Computed values

With HSE06, we obtain for monoclinic ZnAs₂ an E_f of -0.24 eV atom⁻¹. When it is measured, the formation enthalpy is -7.6 kcal/mol (298 K).
Calculations on AlSiS₃ (P3̄1m, No. 162) with SevenNet-l3i5 (machine-learned potential) yield an E_f of -0.77 eV atom⁻¹.
Calculations on HfMo₂Ga₂ (P4/mbm, No. 127) with r²SCAN yield an E_f of -0.29 eV atom⁻¹.
Calculations on FePtMn₃Ni₃ (Pm, No. 6) with PET-OMat-S (machine-learned potential) yield an E_f of -0.04 eV atom⁻¹.
Calculations on KAuCl₂ (C2/m, No. 12) with r2SCAN+SOC (remark: doubtful: it includes the strain energy of another functional's geometry) yield an E_f of -1.23 eV atom⁻¹.
With r²SCAN, we obtain for AuSnBi (F4̄3m, No. 216) an E_f of 0.02 eV atom⁻¹.
Calculations on Mn₄Co₅Ni (P4/mmm, No. 123) with PBEsol yield an E_f of 0.07 eV atom⁻¹.
With SCAN+rVV10, we obtain for AgAuCd4Ga2O8 (C2) (remark: doubtful: it includes the strain energy of another functional's geometry) an E_f of -1.16 eV atom⁻¹.